Calculated properties

Formula & Space group & Functional & Result \\
\hline
Sr2SnSbP & P21/m & r2SCAN+rVV10 shifted to the HSE06 gap & 589 nm refractive index along an indicatrix axis inclined at 30° to a 3.45; refractive index at 589 nm at 13° to the c axis 4.36; index of refraction along b at a wavelength of 589 nm 4.94 \\
silver palladium fluoride Ag4PdF7 & P1, No. 1 & r2SCAN shifted to the HSE06 gap & refractive index at 589 nm at 37° to the c axis 2.04; 589 nm refractive index along an indicatrix axis inclined at 47° to b 1.38; 589 nm refractive index along an indicatrix axis inclined at 36° to a 1.67 \\
lanthanum bismuth titanium oxide LaBi7Ti6O24 & P1, No. 1 & r2SCAN shifted to the HSE06 gap+SOC & refractive index at 589 nm at 41° to the c axis 2.44; 589 nm refractive index along an indicatrix axis inclined at 31° to b 2.46; 589 nm refractive index along an indicatrix axis inclined at 5° to a 2.51 \\
CsPbScF6 & P312 & r2SCAN shifted to the HSE06 gap & refractive index at 589 nm (E ⊥ c) 1.54; index of refraction for c-polarized light (589 nm) 1.50 \\
C7H12Cl3NO4S & P-1 & r2SCAN+rVV10 shifted to the HSE06 gap & 589 nm refractive index along an indicatrix axis inclined at 32° to a 1.64; refractive index at 589 nm at 29° to the c axis 1.69; 589 nm refractive index along an indicatrix axis inclined at 14° to b 1.74 \\
C3H3F3N4 & P2_1/c, No. 14 & r2SCAN+rVV10 shifted to the HSE06 gap & refractive index at 589 nm at 16° to the c axis 1.45; index of refraction along b at a wavelength of 589 nm 1.70; 589 nm refractive index along an indicatrix axis inclined at 16° to a 1.70 \\
potassium thulium neptunium sulfide K3Tm3NpS8 & R-3m, No. 166 & r2SCAN+rVV10 shifted to the HSE06 gap & refractive index at 589 nm (E ⊥ c) 2.22; index of refraction for c-polarized light (589 nm) 2.05 \\
AgRuF7 & P21/c & r2SCAN shifted to the HSE06 gap & refractive index at 589 nm at 42° to the c axis 1.76; 589 nm refractive index along an indicatrix axis inclined at 20° to a 2.19; index of refraction along b at a wavelength of 589 nm 2.54 \\
C5H11Cl2O3V & P-1, No. 2 & r2SCAN+rVV10 shifted to the HSE06 gap & 589 nm refractive index along an indicatrix axis inclined at 42° to b 1.77; refractive index at 589 nm at 12° to the c axis 1.86; 589 nm refractive index along an indicatrix axis inclined at 25° to a 1.90 \\
C15H12AuNO2 & P-1, No. 2 & r2SCAN+rVV10 shifted to the HSE06 gap & index of refraction at 589 nm for light polarized almost perpendicular to the ac-plane 1.69; 589 nm refractive index along an indicatrix axis inclined at 32° to a 1.93; refractive index at 589 nm at 34° to the c axis 2.28 \\
sodium praseodymium samarium selenide Na3Pr2SmSe6 & C2/m, No. 12 & r2SCAN+rVV10 shifted to the HSE06 gap & refractive index at 589 nm normal to the ab plane 2.45; index of refraction along b at a wavelength of 589 nm 2.64; index of refraction along a at a wavelength of 589 nm 2.64 \\
AlCdSSb & R3m, No. 160 & r2SCAN+rVV10 shifted to the HSE06 gap & refractive index at 589 nm (E ⊥ c) 2.98; index of refraction for c-polarized light (589 nm) 3.10 \\